Y₂Ti₂O₃S₃ (P4̄m2) by DFT-PBE → density of states within about 0.2 eV of the Fermi level 0.510 states/eV per atom, spin polarisation near the Fermi level -12.29 %, largest spin moment on one atom 0.172 μB
VS₂, nanosheet, uniaxially strained in-plane by +3%, normal to a shortest lattice vector by DFT-PBE → density of states within about 0.2 eV of the Fermi level 0.380 states/eV per atom, spin polarisation near the Fermi level -15.79 %, largest spin moment on one atom 0.786 μB
VMo₂CrN₄ (P6̄m2), [112̄0], [0001] shear strain component = +5.4% by DFT-PBE → density of states within about 0.2 eV of the Fermi level 0.473 states/eV per atom
NbMoS2Se2 (P-6m2), -1.5% biaxial strain in the (0001) plane by DFT (LDA) → density of states within about 0.2 eV of the Fermi level 0.476 states/eV per atom